First-principles data

r2SCAN+rVV10 on rev-vdW-DF2 geometries run on bare Ni(111), ordered monolayer of the carboxylic acid C12H24O2 (R-COOH → RCOO* + ½ H2, R = undecyl), 3.85 molecules per nm², 1 per cell (remark: not checked against measurements; uncertain by about 0.2 μB) finished: change in the ferromagnetic slab's spin moment on coating = 0.2 μB per molecule